Q: What does r2SCAN+rVV10 give for bis(acetylacetonato)dicarbonylruthenium adsorbed on O-terminated TiN(111) with 1 ML O on the sites of the next N layer and H on 1/3 of the O atoms (lateral cell area: 1.62 nm²)?
A: The shortest distance from the molecule's O to the surface's H is 1.90 Å, the elongation of the molecule's most stretched Ru-O bond on adsorption is 3 % and the net Bader charge of the adsorbed molecule is 0.06 e.

Q: What does r2SCAN+rVV10 give for bis(1-dimethylamino-2-propoxo)nickel adsorbed on a full inhibitor layer of (dimethylamino)trimethylsilane (bound by SiMe3(NMe2) + H* → SiC3H9* + C2H7N; 2.8 per nm²), less one molecule per cell, on amorphous SiO₂ with 4.1 OH/nm² (lateral cell area: 1.45 nm²) (remark: one patch of a glass that a learned potential made; the slab has a lower form)?
A: The shortest distance from the molecule's O to the surface's H is 1.52 Å, the height of the precursor's Ni above the undisturbed layer's top heavy atom is 1.3 Å and the net Bader charge of the adsorbed molecule is 0.08 e.